Simulation summary

At the r2SCAN meta-GGA level, the (061) surface of intermetallic ErNiSn4 [Cmmm, No. 65] (non-spin-polarized) (remark: perhaps lowered by a distortion) shows a surface energy of 0.77 J/m².

At the Boltzmann equation in r²SCAN, with Mg's mass set to 63.5 level, the silver magnesium indium sulfide AgMg2InS4 [Pmn2_1, No. 31] (temperature: 300, mass of: Mg, mass: 63.5) shows a mean lattice thermal conductivity at 300 K by the Boltzmann equation in r2SCAN, with one element's mass changed of 2.94 W/(m K), a lattice thermal conductivity in its best direction at 300 K by the Boltzmann equation in r2SCAN, with one element's mass changed of 3.11 W/(m K), a lattice thermal conductivity in its worst direction at 300 K by the Boltzmann equation in r2SCAN, with one element's mass changed of 2.60 W/(m K), a ratio of the best direction's lattice thermal conductivity to the worst's at 300 K by the Boltzmann equation in r2SCAN, with one element's mass changed of 1.19, a mean lattice thermal conductivity with one isotope of each element at 300 K by the Boltzmann equation in r2SCAN, with one element's mass changed of 2.97 W/(m K) and a mean width of the phonons, as a share of their frequency, at 300 K by the Boltzmann equation in r2SCAN, with one element's mass changed of 1.71 %.